First-principles data

1. ScCu2InO4 (P-3m1): r2SCAN meta-GGA formation energy -1.96 eV/atom
2. VNbS$_{3}$Te (P3m1): rVV10 elastic constant C13 14.05 GPa, elastic constant C33 57.41 GPa, elastic constant C44 6.49 GPa, largest spin moment on one atom 0.724 μB, Poisson's ratio (Hill average) 0.308
3. ordered Cs$_{1.5}$Rb$_{0.5}$Se (P$\bar{4}$m2): r2SCAN+D3(BJ) volume 47.5 Å³/atom
4. LiBaTlSb2 (I-4m2): r2SCAN meta-GGA formation energy -0.71 eV/atom
5. Al$_{2}$InN$_{3}$ (P$\bar{3}$m1): HSE06+BSE refractive index at 589 nm with excitons 2.502
6. PdSr$_{2}$O$_{4}$ (Cmmm): DFT (PBEsol) bulk modulus 96 GPa
7. Bi$_{2}$Sn$_{2}$NaK (P4mm): PET-MAD-S 1.6 (machine-learned potential) volume 37.5 Å³/atom
8. Hg$_{3}$CdS$_{2}$Te$_{2}$ (R3m): PET-MAD-S 1.6 (machine-learned potential) volume 30.6 Å³/atom
9. Ga$_{2}$CrS$_{4}$ (P$\bar{3}$m1): PBEsol+DMFT largest lasting moment of a d shell in the paramagnet 3.865 μB, largest instantaneous moment of a d shell 3.992 μB
10. ZnBa$_{2}$F$_{6}$ (P$\bar{3}$m1): HSE06 hybrid DFT theoretical smallest direct gap 8.174 eV
11. Sn$_{2}$HfS$_{5}$Se (Cm), -1.5% uniaxial strain along [001]: rVV10 volume 24.0 Å³/atom
12. Y3GaO6 (R3): r2SCAN meta-GGA shear modulus (Hill average) 64.90 GPa, Young's modulus (Hill average) 171.0 GPa, highest zone-centre vibration of the computed cell 621.9 cm⁻¹, energy of mixing from Ga2O3 and Y2O3 in the R-3c structure 58.34 meV/atom, Poisson's ratio (Hill average) 0.317, longitudinal speed of sound in a polycrystal 6.655 km/s
13. ScRb$_{2}$Cl$_{5}$ (P4/mmm): r2SCAN+D3(BJ)-ATM+SOC formation energy -2.44 eV/atom
14. Ga$_{2}$Pt$_{2}$ScCa (P$\bar{3}$m1), on the lattice of SrScPt2Ga2: r2SCAN meta-GGA density of states within about 0.2 eV of the Fermi level 0.579 states/eV per atom, Drude plasma energy (mean over directions) 5.174 eV, Drude plasma energy (in the basal plane) 5.870 eV, Drude plasma energy (along c) 3.376 eV, resistivity times mean free path, ρλ (mean over directions) 12.29 10⁻¹⁶ Ω m², resistivity times mean free path, ρλ (in the basal plane) 9.893 10⁻¹⁶ Ω m²
15. B2Al4P5As (P3m1): DFT (PBEsol) volume 17.8 Å³/atom
16. InCr$_{2}$B$_{2}$ (Cmmm): HSE06 hybrid DFT elastic Debye temperature 523.9 K
17. cubic perovskite HgCsF$_{3}$, -1.2% biaxial strain in the (111) plane: DFT (PBEsol) (remark: without LO-TO splitting) highest zone-center phonon 372 cm-1
18. La$_{4}$ZnMgN$_{4}$ (Cmmm): rev-vdW-DF2 theoretical band gap 0.00 eV
19. Ca3SeO6 (R-3): DFT (PBEsol) formation energy -2.26 eV/atom
20. CuPd$_{2}$Pt (P4/mmm): PBEsol+DMFT largest lasting moment of a d shell in the paramagnet 0.066 μB, largest instantaneous moment of a d shell 0.726 μB, mass enhancement of the quasiparticles 1.070
21. AgZnPtSb (F$\bar{4}$3m): r2SCAN meta-GGA (remark: without LO-TO splitting) highest zone-center phonon 111 cm-1
22. w-boron monoarsenide, at 4 GPa: AM05 theoretical band gap 1.04 eV [observed: BAs (zincblende, F-43m) at ambient pressure: band gap 1.82 eV]
23. Au$_{2}$KCs$_{3}$AsP (Pm), +1% biaxial strain in the (001) plane: r2SCAN meta-GGA (remark: without LO-TO splitting) highest zone-center phonon 289 cm-1
24. FePd2Al3 (P-3m1): r2SCAN+SOC (remark: not the ground state) magnetic moment 0.29 μB/atom